DFT results

r2SCAN+rVV10 predicts that a H_P center in In4AsP3 (space group No. 215) (an ordered alloy) has a Bader charge of the H atom (defect charge +2) of -0.45 e and a Bader charge of the H atom (defect charge 0) of -0.45 e. r2SCAN+rVV10 predicts that H on Se's site in cristobalite-like GeSe2 (space group I-42d) has a Bader charge of the H atom (defect charge +1) of -0.26 e, a Bader charge of the H atom (defect charge 0) of -0.21 e and a Bader charge of the H atom (defect charge -1) of -0.25 e. r2SCAN+rVV10 gives a H_As center in In3AlAs4 (space group No. 215) (an ordered alloy) a Bader charge of the H atom (defect charge +2) of -0.76 e and a Bader charge of the H atom (defect charge 0) of -0.72 e. LAK gives TiN(001)/a-SiO2/TiN(001) stack with 1.7 excess O nm⁻² and an interstitial H (3.2 Å inside the electrode from interface 1, 8.6×10¹³ per cm²) (remark: one site in one model) a Bader charge of the H atom of -0.43 e. r2SCAN gives a H_i center in cubic AlP a Bader charge of the H atom (defect charge +1) of -0.66 e and a Bader charge of the H atom (defect charge -1) of -0.76 e. PBEsol gives interstitial H in a stack of monoclinic HfO2(010) between W(110) electrodes with 5.6 more O per nm² (3.3 Å inside the electrode from interface 1, 9.4×10¹³ per cm²) (remark: one site in one model) a Bader charge of the H atom of -0.52 e. r2SCAN predicts that a H_i center in hexagonal La2O3 (space group No. 164) has a Bader charge of the H atom (defect charge +1) of 0.52 e and a Bader charge of the H atom (defect charge -1) of -0.61 e. r2SCAN predicts that a H_i center in zinc-blende BN has a Bader charge of the H atom (defect charge +1) of 0.30 e, a Bader charge of the H atom (defect charge 0) of 0.20 e and a Bader charge of the H atom (defect charge -1) of -0.61 e. r2SCAN predicts that H on O's site in HfSiO4 (space group I41/amd) (remark: this charge state isn't settled) has a Bader charge of the H atom (defect charge -2) of -0.58 e and a Bader charge of the H atom (defect charge -3) of -0.62 e. r2SCAN gives a H_Se center in ZnSe a Bader charge of the H atom (defect charge +1) of -0.44 e and a Bader charge of the H atom (defect charge -1) of -0.45 e. r2SCAN predicts that a H_i center in rutile TiO2 (space group No. 136) has a Bader charge of the H atom (defect charge +1) of 0.61 e. r2SCAN predicts that a H_i center in hexagonal GeO2 (remark: this charge state isn't settled) has a Bader charge of the H atom (defect charge +1) of 0.66 e and a Bader charge of the H atom (defect charge -1) of -0.33 e.